Calculated properties

[r²SCAN+U] cubic Ca6MoO8 (space group Fm-3m): E_f = -3.06 eV per atom
[LDA] hexagonal AlPdTh (space group P-62m): magnetic moment per atom = 0.00 μ_B/atom
[r2SCAN] trigonal Co3Si2 (space group P-3m1): volume = 11.2 Å³/atom
[r2SCAN] Fe53P (space group R32): volume = 12.2 Å³/atom
[HSE06] rhombohedral P2Te3 (space group R-3m): computed energy band gap = 0.17 eV
[r2SCAN] tetragonal ordered Hf0.75Ti0.25O2 (space group I-42m), (1 0 0)-oriented surface: surface energy per unit area = 1.57 J/m2
[r2SCAN] orthorhombic NbSi (space group Immm), (1 2 1)-oriented surface: surface energy per unit area = 2.07 J/m2
[r²SCAN+rVV10] hexagonal Br6NbO4Pr3 (space group P6_3/m): theoretical density = 5.68 g cm⁻³, signed distance to the hull of all other phases (positive above) = 9 meV per atom
[r2SCAN] rhombohedral BiKTe2 (space group R-3m): theoretical density = 5.61 g cm⁻³, signed distance to the hull of all other phases (positive above) = -55 meV per atom, cohesive energy per atom = 2.65 eV per atom
[r2SCAN] ScVSi (space group P4/nmm): E_f = -0.69 eV per atom
[HSEsol] tetragonal Al16BiPb7Te32 (space group I422): computed energy band gap = 0.00 eV
[r2SCAN] monoclinic Gd7LuNb8O32 (space group C2) (remark: the magnetic order is undecided): highest magnetic moment on any atom = 6.88 μB, μ_0M_s = 0.13 T, energy of the lowest non-ferromagnetic order relative to the ferromagnetic state = -1 meV per magnetic atom
[r²SCAN+rVV10] orthorhombic AgNbRb2S4 (space group Fddd): E_f = -1.19 eV per atom
[r2SCAN] orthorhombic Co6GaMn5 (space group Cmmm), neutral V_Co center: change in total cell magnetization due to one vacancy = 3.9 μB
[r2SCAN] hexagonal Mn3N (space group P6_322), (10-11)-oriented surface: surface energy per unit area = 1.65 J/m2
[GW (G0W0@r²SCAN)] monoclinic O16Se16SnZn31 (space group C2), start: r²SCAN: computed energy band gap = 1.18 eV
[r2SCAN] FeCo5Ga2 (space group P4/mmm): E_f = -0.18 eV per atom
[HSE06] Gd8MnAl7O24 (space group P-1): E_f = -3.31 eV per atom
[r2SCAN] triclinic AlGa14O24W (space group P1) (remark: the magnetic order is undecided): highest magnetic moment on any atom = 1.36 μB, μ_0M_s = 0.00 T, energy of the lowest non-ferromagnetic order relative to the ferromagnetic state = -1 meV per magnetic atom
[HSE06] tetragonal Be8Cd7P32PbSn16 (space group P-4): magnetic moment per atom = 0.00 μ_B/atom
[r2SCAN] rhombohedral ordered YSe0.5S0.5 (space group R3m): theoretical density = 5.28 g cm⁻³, signed distance to the hull of all other phases (positive above) = -7 meV per atom, cohesive energy per atom = 5.58 eV per atom, DOS(EF) = 0.12 per eV per atom
[r²SCAN+rVV10] hexagonal BiPd (space group P6_3/mmc), (10-10)-oriented surface: surface energy per unit area = 0.94 J/m2
[r2SCAN] cubic Ni2SnTi (space group Fm-3m): average formation energy E_f for a vacancy set = 0.60 eV
[r²SCANh] monoclinic Ag40O32PbSi7 (space group Cm): E_f = -0.91 eV per atom
[r²SCAN+rVV10] rhombohedral GeN3Sr3 (space group R-3): magnetic moment per atom = 0.00 μ_B/atom
[r²SCAN+U, scaled to measurement] rhombohedral GaMg2O6Sb (space group R3): Mn²⁺ emission energy (r2SCAN+U) = 1.86 eV
[r²SCAN+rVV10] Mg3Hg2Se5 (space group I-4m2): rigidity modulus = 15 GPa, Young's modulus (Y) = 41 GPa
[r2SCAN] orthorhombic Fe5Pd (space group Cmmm), (0 6 1)-oriented surface: work function Φ = 4.09 eV
[r²SCAN+U] LuWO4 (space group P2/c), (010) surface: E_ads(H) on an anion = -0.22 eV
[the study of adsorption in HSE06+D4 (starting from r²SCAN's structures)] tetragonal N5ScZr4 (space group I4/m), (0 0 1)-oriented surface: CO adsorption energy (HSE06+D4) = -1.00 eV
[r²SCAN+U] MgCo2Mn2O8 (space group Imm2): highest magnetic moment on any atom = 2.65 μB, μ_0M_s = 0.00 T, energy of the lowest non-ferromagnetic order relative to the ferromagnetic state = -1 meV per magnetic atom
[r2SCAN] monoclinic O3Pb2 (space group P2_1/c): rigidity modulus = 37 GPa, Young's modulus (Y) = 96 GPa